Computed values

Task: estimate the TASK on r2SCAN geometries result for F-substituted rutile GeO2 (P42/mnm) ([F] = 7.5×10²⁰ cm⁻³, 1.04% of O sites) (periodically repeated neutral dopants, lattice constants fixed at the undoped r2SCAN values, no SOC) (remark: not checked against measurements).
Answer: free-electron count per dopant 1

Task: estimate the LAK on r2SCAN geometries result for Se-doped cubic BN (F-43m) with 1.56% of the N sites substituted (1.3×10²¹ cm⁻³) (periodically repeated neutral dopants, lattice constants fixed at the undoped r2SCAN values, no SOC) (remark: not checked against measurements).
Answer: free-electron count per dopant 1

Q: What does LAK on r2SCAN geometries give for the F-43m AlAs host with silicon incorporated at 3.12% of the aluminum lattice positions (6.8×10²⁰ cm⁻³) (periodically repeated neutral dopants, lattice constants fixed at the undoped r2SCAN values, no SOC) (remark: not checked against measurements)?
A: The free-electron count per dopant is 1.

Task: estimate the r2SCAN result for the F-43m AlP host with sulfur incorporated at 1.56% of the phosphorus lattice positions (3.8×10²⁰ cm⁻³) (periodically repeated neutral dopants, lattice constants fixed at the undoped r2SCAN values, no SOC) (remark: not checked against measurements).
Answer: free-electron count per dopant 1

Task: estimate the HSE06 on r2SCAN geometries result for S-substituted 3C-SiC (F-43m, 1.56% of the Si sublattice, dopant concentration 7.6×10²⁰ cm⁻³) (neutral dopants in a periodic supercell, lattice constants fixed at the undoped r2SCAN values, -43m site symmetry, without SOC) (remark: not checked against measurements; another form is close in energy, and other methods may prefer it).
Answer: free-electron count per dopant 2

Task: estimate the LAK on r2SCAN geometries result for InN:O (P6₃mc) with [O] = 4.5×10²⁰ cm⁻³ (1.39% of N sites) (periodically repeated neutral dopants, lattice constants fixed at the undoped r2SCAN values, no SOC) (remark: not checked against measurements).
Answer: free-electron count per dopant 1

Q: What does TASK on r2SCAN geometries give for InN (P63mc) with Si on 1.39% of the In sites (4.5×10²⁰ cm⁻³) (periodic array of neutral dopants, at the undoped r2SCAN lattice, no spin-orbit coupling) (remark: not checked against measurements)?
A: The free-electron count per dopant is 1.

Task: estimate the r2SCAN result for ZnO:I (P6₃mc) with [I] = 5.9×10²⁰ cm⁻³ (1.39% of O sites) (periodically repeated neutral dopants, lattice constants fixed at the undoped r2SCAN values, no SOC) (remark: not checked against measurements).
Answer: free-electron count per dopant 1

Q: What does r2SCAN give for anatase TiO2 (I41/amd) with W on 6.25% of the Ti sites (1.8×10²¹ cm⁻³) (periodic array of neutral dopants, at the undoped r2SCAN lattice, no spin-orbit coupling) (remark: not checked against measurements)?
A: The free-electron count per dopant is 2.

Q: What does r2SCAN give for Fd-3m diamond containing 2.8×10²¹ cm⁻³ of substitutional Sb (1.56% of all C sites) (periodically repeated neutral dopants, lattice constants fixed at the undoped r2SCAN values, no SOC) (remark: not checked against measurements)?
A: The free-electron count per dopant is 1.